Calculated properties

* LuTiO3I (C2/m): optB86b-vdW average volume per atom 18.6 Å^3/atom
* Cd$_{5}$Au$_{3}$Ti$_{4}$ (P4/mmm, No. 123): r²SCAN+rVV10 average volume per atom 18.4 Å^3/atom